Simulation summary

GGA-PBEsol predicts that a neutral Cl vacancy in MgInVCl6 [P312] (27-atom cell, from the pure elements) has a defect formation energy of 2.31 eV.
PET-OMAD-S (machine-learned potential) predicts that a neutral Te vacancy (site 1 of 6) in trigonal Hf1 Te6 Ti1 Zr1 [P3m1] (36-atom supercell, referenced to the pure elements) (remark: doubtful: it includes the strain energy of another functional's geometry) has a defect formation energy of 2.81 eV.
r2SCAN+SOC predicts that a neutral Ga vacancy (4-fold site) in hexagonal Ba5 Ga5 Si1 [P-6m2] (33-atom supercell, referenced to the pure elements) (remark: doubtful: it includes the strain energy of another functional's geometry) has a defect formation energy of 1.57 eV.
SevenNet-0 (machine-learned potential) gives a neutral Sn-on-Au antisite (next to 3 Bi, 2 Cu and 3 Sn) in Au2Cu2Sn3Bi [P3m1] (32-atom cell, from the pure elements) a defect formation energy of 0.53 eV.
r²SCAN gives a neutral Ir vacancy (next to 3 Bi and 6 Y) in YIrBi [P31m] (27-atom cell, from the pure elements) a defect formation energy of 0.35 eV.
MS0 gives a neutral Ti-on-Mo antisite (site 1 of 2) in WTiMo2Te8 [P1] (24-atom cell, from the pure elements) (remark: doubtful: it includes the strain energy of another functional's geometry) a defect formation energy of -0.61 eV.
r²SCAN gives neutral Au on the Sc site in tetragonal Au1 Pt1 Sc1 [I4mm] (27-atom supercell, referenced to the pure elements) a defect formation energy of 2.98 eV.
HSE predicts that a neutral O interstitial in BaZnGa2Al [I-4m2] (25-atom cell, from the pure elements) (remark: doubtful: it includes the strain energy of another functional's geometry) has a defect formation energy of -2.85 eV.
r2SCAN+rVV10 predicts that neutral Si on the Mg site in cubic Mg6 O8 Si1 [Fm-3m] (60-atom supercell, referenced to the pure elements) (remark: doubtful: it includes the strain energy of another functional's geometry) has a defect formation energy of 6.42 eV.
PET-OMat-S (machine-learned potential) gives neutral Y on the La site in hexagonal La1 O3 Y1 [P-6m2] (45-atom supercell, referenced to the pure elements) a defect formation energy of -0.34 eV.
rMS-RPBEl gives a neutral Cr vacancy (8-fold site) in tetragonal Al4 Cr3 [I4/mmm] (in the chromium-rich limit, using a cell of 35 atoms) (remark: doubtful: it includes the strain energy of another functional's geometry) a defect formation energy of 1.24 eV.
rSCAN predicts that a neutral Sn vacancy in cubic Ge1 Pt1 Sn1 [F-43m] (24-atom supercell, referenced to the pure elements) (remark: doubtful: it includes the strain energy of another functional's geometry) has a defect formation energy of 0.93 eV.
PET-OMat-S+D3(BJ) (machine-learned potential) gives a neutral S vacancy (site 4 of 4) in hexagonal Mo3 S8 W1 [P-6m2] (48-atom supercell, referenced to the pure elements) a defect formation energy of 3.39 eV.
optB88-vdW gives a neutral Pt vacancy (next to 6 Te) in triclinic Pt5 Se6 Te4 [P-1] (30-atom supercell, referenced to the pure elements) (remark: doubtful: it includes the strain energy of another functional's geometry) a defect formation energy of 1.51 eV.
GAM predicts that neutral As on the Ga site (next to 3 As and 1 Sb) in triclinic As1 Ga1 In1 Sb1 [P1] (32-atom supercell, referenced to the pure elements) (remark: doubtful: it includes the strain energy of another functional's geometry) has a defect formation energy of 1.55 eV.
HSE predicts that neutral I on the Cl site in rhombohedral Cl2 I1 K1 [R-3m] (28-atom supercell, referenced to the pure elements) has a defect formation energy of 0.60 eV.
r²SCAN gives a neutral Mn-on-Ni antisite (site 2 of 5) in MnFeNi14 [P4/mmm] (32-atom cell, from the pure elements) a defect formation energy of -0.87 eV.
MACE-MPA-0 (machine-learned potential) predicts that a neutral Au vacancy in tetragonal Au4 In1 Zn3 [P4/mmm] (32-atom supercell, referenced to the pure elements) has a defect formation energy of 0.17 eV.
r2SCAN+SOC predicts that a neutral W vacancy in tetragonal In1 Ti2 W1 [P4/mmm] (32-atom supercell, referenced to the pure elements) has a defect formation energy of 2.13 eV.
GGA-PBEsol gives a neutral Bi vacancy (site 1 of 2) in tetragonal Bi5 Pt1 Sr8 [I-4] (28-atom supercell, referenced to the pure elements) a defect formation energy of 1.25 eV.
r²SCAN gives a neutral Sn-on-In antisite in InNiSn [F-43m] (24-atom cell, from the pure elements) a defect formation energy of 0.16 eV.
HSE gives neutral Pd on the Zn site (8-fold site) in tetragonal Hf1 Pd1 Zn4 [P4/mmm] (24-atom supercell, referenced to the pure elements) (remark: doubtful: it includes the strain energy of another functional's geometry) a defect formation energy of -0.51 eV.
GGA-PBEsol gives a neutral Sn vacancy (5-fold site) in triclinic Au1 Cu1 Sn3 [P-1] (30-atom supercell, referenced to the pure elements) (remark: doubtful) a defect formation energy of 0.78 eV.
r²SCAN predicts that a neutral Ta vacancy (next to 1 Pd and 13 Ta) in tetragonal Pd1 Ta2 [P4/nmm] (in the tantalum-rich limit, using a cell of 24 atoms) has a defect formation energy of 3.48 eV.
vdW-DF-C09 gives the neutral H interstitial in tetragonal Cu1 Ga2 Te4 [I-42m] (35-atom supercell, referenced to the pure elements) (remark: doubtful: it includes the strain energy of another functional's geometry) a defect formation energy of 0.19 eV.
GGA-PBEsol gives a neutral O vacancy (next to 3 Ti) in TiNbO4 [Pmma] (24-atom cell, from the pure elements) (remark: doubtful) a defect formation energy of 5.45 eV.
PET-OMat-S (machine-learned potential) gives a neutral B interstitial in Nb2FeB2 [P4/mbm] (30-atom cell, from the pure elements) a defect formation energy of 0.59 eV.
mBEEF predicts that neutral Ni on the Cu site in tetragonal Al2 Cu1 Ni1 Ru2 [P4mm] (24-atom supercell, referenced to the pure elements) (remark: doubtful: it includes the strain energy of another functional's geometry) has a defect formation energy of -0.15 eV.
TM predicts that a neutral As vacancy (8-fold site) in orthorhombic As4 K7 Ta1 [Pmn2<sub>1</sub>] (24-atom supercell, referenced to the pure elements) (remark: doubtful: it includes the strain energy of another functional's geometry) has a defect formation energy of 3.31 eV.
r²SCAN gives a neutral Ta-on-Zr antisite in a sheet of Zr2TaS6 (27-atom cell, from the pure elements) (remark: doubtful: the cells may differ in a second way, such as a distortion that only some of them made, so their differences needn't come from the stated change) a defect formation energy of 1.99 eV.
PET-MAD-S 1.6 (machine-learned potential) gives a neutral Sn vacancy (site 1 of 6) in monoclinic Ge2 Sn3 [Cm] (in the germanium-rich limit, using a cell of 30 atoms) a defect formation energy of 1.69 eV.
HSE gives a neutral Zn vacancy (site 2 of 2) in rhombohedral O6 Sb1 Sc1 Zn2 [R3] (40-atom supercell, referenced to the pure elements) (remark: doubtful: it includes the strain energy of another functional's geometry) a defect formation energy of 7.19 eV.